Calculated properties

When the cubic YPd3(110)/hexagonal CaIn2P2(10-10) interface is calculated with r2SCAN+rVV10 with HSE06 band edges (remark: this method failed a lab check: a barrier's change between two metals on one substrate), the electron barrier is 1.24 eV and the hole barrier is -0.10 eV.